crystal	case	functional	remark	dopant formation energy with bixbyite Gd2O3 as source and monoclinic ZrO2 as sink [eV per Gd]
a free-standing (111) film of 6 cation layers cut from monoclinic (P21/c) ZrO2	bare, doped with 2 Gd for Zr and 1 O vacancy per 49 Å² cell, dopants in the middle layers	one-shot HSE06 on r²SCAN+rVV10 orbitals and geometries	not checked against measurements	0.624